At the PET-MAD-S 1.6 (machine-learned potential) level, Na2MgZnAs2 (P-4m2) (+1% biaxial strain in the (001) plane) shows an energy relative to the unstrained cell of 1.190 meV/atom and a mean in-plane stress, positive in tension of 0.880 GPa.
At the rigid-ion Morse (force field) level, Li6ZnO4 (No. 137) (+0.5% isotropic strain within the (001) plane) shows an energy relative to the unstrained cell of 0.173 meV/atom and a mean in-plane stress, positive in tension of 0.667 GPa.
At the DFT (PBEsol) level, Cu2CdSnO4 (No. 12) (+1.5% isotropic strain within the (001) plane) shows an energy relative to the unstrained cell of 4.049 meV/atom and a mean in-plane stress, positive in tension of 3.202 GPa.
According to DFT (PBE), PbSi7C8 (No. 156) ([0001] axis strained uniaxially by -2%) has an energy relative to the unstrained cell of 6.769 meV/atom and a uniaxial stress, positive in tension of -9.557 GPa.
According to PET-MAD-S 1.6 (machine-learned potential), YLuO3 (No. 164) (-0.5% isotropic strain within the (0001) plane) has an energy relative to the unstrained cell of 0.616 meV/atom and a mean in-plane stress, positive in tension of -1.533 GPa.
At the DFT (LDA) level, ordered Hg0.5Zn0.5Se (No. 156) (+0.8% isotropic strain within the (10-10) plane) shows an energy relative to the unstrained cell of 0.897 meV/atom and a mean in-plane stress, positive in tension of 0.728 GPa.
According to PET-OMAD-S (machine-learned potential), NbCrAlC (No. 187) (+2.4% isotropic strain within the (11-20) plane) has an energy relative to the unstrained cell of 14.46 meV/atom and a mean in-plane stress, positive in tension of 7.428 GPa.
At the DFT (PBE) level, YSc2In3N6 (Cm) (-2.4% biaxial strain in the (001) plane) shows an energy relative to the unstrained cell of 14.20 meV/atom and a mean in-plane stress, positive in tension of -7.845 GPa.
At the rigid-ion Morse (force field) level, ordered Ge0.75Si0.25O2 (No. 71) ([100] axis strained uniaxially by -2.4%) shows an energy relative to the unstrained cell of 8.136 meV/atom and a uniaxial stress, positive in tension of -12.13 GPa.
According to DFT (PBE), Sn3Bi2 (No. 224) ([111] axis strained uniaxially by +1.5%) has an energy relative to the unstrained cell of 0.040 meV/atom and a uniaxial stress, positive in tension of -0.033 GPa.
According to MACE-MPA-0 (machine-learned potential), PbSnO3 (lead metastannate) (No. 38) ([001] axis strained uniaxially by -1%) has an energy relative to the unstrained cell of 0.666 meV/atom and a uniaxial stress, positive in tension of -1.494 GPa.
According to DFT (PBEsol), ordered AgLiTa1.5Nb0.5O6 (No. 146) (-0.8% isotropic strain within the (0001) plane) has an energy relative to the unstrained cell of 1.214 meV/atom and a mean in-plane stress, positive in tension of -1.839 GPa.